First-principles data

Crystal	Symmetry	Case	Method	Remark	Result
CuAl	C2/m, #12	N_i-Va_Al pair, Al vacancy on Wyckoff 4i, NN Cu at 2.50 Å, β = 125°	PBEsol	not checked against measurements; a lower pair with a displaced host atom isn't counted; only metastable, as the same atoms are lower as a pair	formation energy relative to that of N's most stable site (extreme Cu-rich limit, where a native defect costs no energy) 1.77 eV; formation energy relative to that of N's most stable site (extreme Al-rich limit, where a native defect costs no energy) 2.70 eV; formation energy relative to that of N's most stable site (chemical potentials midway between their two extremes) 2.24 eV
Rh2Si	Pnma, #62	N_i	PBEsol	not checked against measurements	formation energy relative to that of N's most stable site (extreme Si-rich limit, where a native defect costs no energy) 0.48 eV
OsAl	Pm-3m, #221	N_i-Va_Os pair	RPBE	not checked against measurements; a lower pair with a displaced host atom isn't counted	formation energy relative to that of N's most stable site (extreme Os-rich limit, where a native defect costs no energy) 1.22 eV; formation energy relative to that of N's most stable site (extreme Al-rich limit, where a native defect costs no energy) 0.24 eV; formation energy relative to that of N's most stable site (chemical potentials midway between their two extremes) 0.73 eV